Calculated properties

Within G₀W₀@r²SCAN, cubic barium hafnium zirconium oxide Ba2HfZrO6 (space group Fm-3m) is found to have a calculated difference between the direct and fundamental G0W0 band gaps without excitonic effects of 0.00 eV.
Within G₀W₀@r²SCAN, tetragonal Li2CaGeO4 (space group I-42m) is found to have a calculated difference between the direct and fundamental G0W0 band gaps without excitonic effects of 0.05 eV.
monoclinic Cs3PO3S (space group P2_1/m) was studied in G₀W₀@r²SCAN, where its calculated difference between the direct and fundamental G0W0 band gaps without excitonic effects equals 0.09 eV.
monoclinic SrTi(PO4)2 (space group C2/m) was studied in G₀W₀@r²SCAN, where its calculated difference between the direct and fundamental G0W0 band gaps without excitonic effects equals 0.02 eV.